First-principles data

| Crystal | Symmetry | System | Theory | Result | measured |
|---|---|---|---|---|---|
| tetragonal K2PbTi2O6 | I4/mmm | - | r2SCAN+rVV10 | bulk modulus B_0 96 GPa | - |
| V2Mo3O12 | P21/c | - | r2SCAN+rVV10 | magnetization M 0.00 μB per atom | - |
| tetragonal Na2CdO2 | I4/mmm | - | r²SCAN | calculated min. direct gap 1.87 eV | - |
| PbLa2Sb2Te2Se | P4/nmm | (001) surface | PBEsol | surface energy γ 0.19 J/m^2 | - |
| cubic ThCu4Cd(111) surface | F-43m | - | r²SCAN | surface energy γ 1.54 J/m^2 | - |
| monoclinic Na2TbAu2Te4(113) surface | C2/m | - | r²SCAN | surface energy γ 0.27 J/m^2 | - |
| cubic Ru5Al3 | Im-3m | - | r²SCAN | enthalpy of formation -0.46 eV/atom | - |
| Si6C6H7 | Cm | - | DD-r2SCANH | calculated electronic band gap 5.40 eV | - |
| LiNbO3-type PbNiO3 | - | - | r2SCAN+U, Reuss's bound at 300 K | K_R (300 K, r2SCAN+U) 142.5 GPa | - |
| monoclinic CuP15 | P21/c | - | r²SCAN | rigidity modulus 11 GPa; elastic modulus 28 GPa | - |
| rutile MgF2 | - | - | HSE06 | calculated electronic band gap 9.54 eV | optical gap 11.8 eV (single crystal) |
| orthorhombic ZnAlAsS | Pmn21 | - | r²SCAN | enthalpy of formation -0.80 eV/atom | - |